{"compound": "Si2Te3", "space_group": "P6122", "system": "scheme: MBD, parts: chains", "method": "HSE06+TS", "binding energy of chains in HSE06+TS [meV/Å]": 165}